{"compound": "Sn3O2F2", "space_group": "Cmc2_1, #36", "system": "light: sun, lifetime: 1, gap: HSE06, bands: semilocal", "method": "HSE06, with r2SCAN's spin-orbit correction", "calculated band gap E_g in the photovoltaic cell [eV]": 1.40}
{"compound": "In12AlP13", "space_group": "R3, #146", "system": "light: sun, lifetime: 1, gap: HSE06, bands: semilocal", "method": "HSE06, with r2SCAN's spin-orbit correction", "calculated band gap E_g in the photovoltaic cell [eV]": 1.54}
{"compound": "Ba8Zr3TiSe2S14", "space_group": "Cmmm, #65", "system": "light: sun, lifetime: 1, gap: HSE06, bands: semilocal", "method": "HSE06, with r2SCAN's spin-orbit correction", "calculated band gap E_g in the photovoltaic cell [eV]": 1.01}